compound; symmetry; system; theory; remark; ΔE_RPA for H2 evolution [eV per molecule]
Hf3N4H2; R-3m; reaction: release_H2; the RPA on a reaction (on r²SCAN's orbitals, with some energies from r²SCAN); from its rivals; -0.10